Calculated properties

According to DFT-r2SCAN, the (100) face of CuIr [#129] (10.8 Å thick layer) has a work function φ of 4.8 eV.
At the DFT (LDA) level, a (100) slab of Ag5Pt2 (parent-cubic {310} orientation, thickness of about 9 Å, with replacement of the outermost silver by lithium) shows a work function φ of 4.8 eV.